We ran GFN1-xTB (tight binding) on MoW3S8 [Imm2] (-3% biaxial strain in the (010) plane) (remark: doubtful) and found that its electron effective mass is 0.90 m_0.
When CsTlHBr [P4mm] is calculated with DFT (PBE), the electron effective mass is 0.38 m_0.
When ordered Sc0.8In0.2N [R-3m] (+0.75% uniaxial strain along [11-20]) is calculated with r2SCAN meta-GGA (remark: doubtful), the electron effective mass is 0.42 m_0.
When K2NaAsCl6 [Fm-3m] (at 4 GPa) is calculated with r2SCAN+D3(BJ), the electron effective mass is 0.52 m_0.
We ran r2SCAN meta-GGA on germanium nitride [P31c] and found that its electron effective mass is 0.26 m_0.
We ran SCAN on Al5P2As2Sb [I-4m2] (on the lattice of Ga5P2As2Sb) and found that its electron effective mass is 0.36 m_0.
When a 2D sheet of ordered In0.5Ga0.5S is calculated with DFT (PBE), the electron effective mass is 0.24 m_0.
We ran DFT (PBEsol) on a 2D sheet of SnMgO2 (+2% biaxial strain in its plane) (remark: doubtful) and found that its electron effective mass is 0.83 m_0.
We ran DFT (PBE) on ordered In1.5Al0.5O3 [Cm] (on the lattice of Ga3AlO6) and found that its electron effective mass is 0.21 m_0.
When YGa4AlN6 [P3m1] is calculated with r2SCAN meta-GGA, the electron effective mass is 0.20 m_0.
We ran DFT-LDA on HgZn2S3 [P3m1] (-1% biaxial strain in the (0001) plane) and found that its electron effective mass is 0.10 m_0.
We ran DFT (PBE) on YZnGaO4 [R3m] (-1.6% biaxial strain in the (10-10) plane) and found that its electron effective mass is 0.35 m_0.
When TiO2-II [Pbcn] is calculated with WC (remark: doubtful), the electron effective mass is 1.96 m_0. When TiO2 (anatase, I41/amd) is measured, the electron mass is 1 m_e (approximate).
We ran DFT (PBE) on aluminum niobate [P-4m2] (remark: doubtful) and found that its electron effective mass is 0.72 m_0.
When ordered Hf0.75Zr0.25O2 [Amm2] (+1.12% shear strain between [010] and [100]) is calculated with DFT (PBEsol), the electron effective mass is 0.90 m_0.
When zirconium tetrachloride [P2/c] (at 6 GPa) is calculated with GLLB-SC, the electron effective mass is 1.21 m_0.
When GeSi2O6 [C2] is calculated with DFT (PBE), the electron effective mass is 0.54 m_0.
We ran DFT (PBEsol) on Cs4TiSe4 [P-43m] and found that its electron effective mass is 1.63 m_0.
We ran PBE+D3(BJ) on 21R-silicon carbide (-0.75% uniaxial strain along [0001]) and found that its electron effective mass is 0.44 m_0. In the lab, unstrained SiC (phase not stated) shows an electron mass of 0.6 m_e.
When ordered Ge0.5Si0.5O2 [P63] (-1% biaxial strain in the (0001) plane) is calculated with DFT (PBE), the electron effective mass is 0.55 m_0.
When AsNbO4 [Pna21] is calculated with DFT (PBE), the electron effective mass is 2.89 m_0.
When Pb3BrI5 [P3m1] is calculated with DFT-LDA, the electron effective mass is 0.40 m_0.
When BaCaTi2O6 [Imm2] (+2% biaxial strain in the (001) plane) is calculated with DFT (PBEsol), the electron effective mass is 2.03 m_0.
When PbHfO2S [P4/mmm] (at 10 GPa) is calculated with rev-vdW-DF2, the electron effective mass is 0.16 m_0.